GaAs (gallium arsenide), Ir interstitial, in its lowest form at each charge
functional: HSE06 hybrid DFT
transition level ε(−/0) measured from the VBM: 1.05 eV
pressure coefficient of the (0/-1) charge transition level with respect to the valence band edge: -7 meV/GPa
shift per unit pressure of the (0/-1) trap depth measured from the conduction band edge, E_C − E_T: 124 meV/GPa

GaN (gallium nitride), Mn incorporated on the Ga sublattice neighboring Mg incorporated on the Ga sublattice, charge 0, spin 3/2, about Cs symmetry, nucleus: N with 1 Mn at 1.81 Å, 2 Ga at 1.97 to 1.98 Å and 1 Mg at 2.12 Å, 1.81 Å from the atom with the most spin
functional: DD-PBE0 on HSE06 geometries
isotropic ¹⁴N hfcc: -3.38 MHz
nitrogen-14 anisotropic hyperfine parameter (A∥ − a)/2: -1.94 MHz
quadrupolar coupling constant C_Q for nitrogen-14: 1.61 MHz
∫(ρ↑ − ρ↓) dV over the atom's Voronoi cell: -0.071 electrons

amorphous In-Zn oxide (In:Zn = 1:1), O atom (bonded to 4 In at 2.09 to 2.33 Å), defect-free, quenched sample 7
functional: LAK on r²SCAN geometries
remark: such values missed their lab check; a learned potential made the glass
¹⁷O quadrupolar coupling constant C_Q: -1.51 MHz

wet-etch step in which aqueous HF2⁻ breaks the Ge-O bond of the GeO2 cluster model Ge(OH)3-OGe(OH)3, 6 further explicit waters, etchant at 1 mol/L, associative path
functional: r²SCAN-D4/SMD//B3LYP-D4
remark: this method missed its lab check; in ωB97M-V/SMD it lies below a neighboring minimum, so is no barrier from that side; the vibrations don't confirm a saddle
G(TS3, Ge-O breaking) − ΣG(isolated reactants) at 25 °C: 4.5 kJ mol⁻¹